DFT results

## hydroxylated monoclinic HfO2(001), with 7.6 bridging OH per nm², Hf atom (in C2H6HfN; bonded to N, and to 4 O of the surface) of the adsorbed product of the step O-H* + (O)2Hf(NMe2)2* → (O)3Hf(NMe2)* + HNMe2 (earlier: Hf(NMe2)4 binds at O-H and loses NMe2 as HNMe2, then the grafted group loses NMe2 as HNMe2 to another O-H), coverage 0.95 per nm²
PBEsol ΔSCF on r2SCAN+rVV10 geometries results
remark: not checked against measurements; the product may have lower forms; less sure for a transition metal in a compound
ΔBE(Hf 4f7/2) vs. Hf bound to 4 N in Hf(NMe2)4(g): 0.22 eV

## Al₃Hf (I4/mmm, tetragonal), isolated 0.66 nm thick (001) slab, D022 structure, 3 atomic layers, both faces Al-terminated, 300 K, current along [110]
PBEsol + non-self-consistent spin-orbit coupling on rescaled r2SCAN geometries results
remark: not checked against measurements
ballistic conductance per unit width: 5.03 G₀/nm
ballistic conductance normalised to cross-sectional area: 0.587 ×10¹⁵ S/m²
specific ballistic conductance (G/A) divided by its bulk value: 1.29
σ/σ_bulk (same constant τ): 0.905

## O-site N near the a-Al₂O₃/a-InGaZn₄O₇ interface, 1.0 Å into the amorphous InGaZn4O7 from interface 1, at a site bonded to 1 Al + 2 Ga + 1 Zn
HISS results
remark: one site in one model; includes a wider rearrangement of the stack; the same calculation in HSE06 missed its lab check
effective Hubbard correlation energy U of the defect at charge +2: 0.70 eV
effective Hubbard correlation energy U of the defect at charge +1: -0.39 eV
effective Hubbard correlation energy U of the defect at charge 0: 0.12 eV

## breaking of the Ta-O bond in a cluster model of Ta₂O₅, TaO(OH)₂-OTaO(OH)₂, on reaction with OH⁻ in the aqueous phase, 4 further explicit waters, etchant at 1 mol/L, hydrolysis
PBE0-D3(BJ)/SMD//B3LYP-D4 results
remark: this method missed its lab check; includes the metal's uptake of water; the metal may hold too few waters; forms with a further bridge, which can be much lower, were left out
Gibbs free energy of the reactant complex relative to the separated reactants at 25 °C: -120.5 kJ mol⁻¹
free energy change from the separate reactants to the Ta-O bond-breaking transition state at 25 °C: -67.8 kJ mol⁻¹
relative Gibbs energy of the post-reaction complex (25 °C, separated reactants as zero): -85.7 kJ mol⁻¹

## clean Re(0001), ordered monolayer of the amine C8H19N (R-NH2 → RNH2*, R = octyl)
optB88-vdW on rev-vdW-DF2 geometries results
remark: not checked against measurements; a small difference, which magnifies errors
incremental reaction energy per added molecule (3.81 → 4.36 nm⁻², negative if exothermic): -0.9 eV
incremental reaction energy per added molecule (4.36 → 5.08 nm⁻², negative if exothermic): -1.5 eV

## RhH(CO)₄* dissociation to Rh(CO)₄* + H* on CO/Rh(111) with 7.9 CO species/nm², 1.01 nm² cell
harmonic transition-state theory on RPBE//rev-vdW-DF2 results
remark: a bond is so stretched that an adsorbate may be little more than its pieces; a ligand is bound by another atom than usual; a pose with a barely broken bond is lower; an adsorbed state may be short-lived; only an estimate, as no saddle converged; may be too fast, as any rise to the separated fragments isn't counted
log₁₀ of the forward rate constant kf (s⁻¹) at 200 °C: 13.0
log₁₀ of the forward rate constant kf (s⁻¹) at 300 °C: 13.1
log₁₀ of the forward rate constant kf (s⁻¹) at 400 °C: 13.1

## Cl on O's site in amorphous In-Zn oxide (In:Zn = 2:1)
HSE06 (relaxed in HSE06) results
remark: a learned potential made the glass; not checked against measurements
site-to-site spread (1σ) in the reaction energy of filling V_O from ½Cl₂ (empty q = +2, filled q = +1, EF at the CBM): 1.09 eV

## freestanding (-111)-oriented monoclinic ZrO₂ (P21/c) thin film with a thickness of 3 cation layers, with 4 H2O taken up on each face per 44 Å² cell
r2SCAN+rVV10 results
remark: not checked against measurements; some molecules are loosely bound and turn easily; sensitive to the arrangement of H; the k-mesh can miss a band edge
EA (bulk band edge, higher-vacuum-level surface): 1.49 eV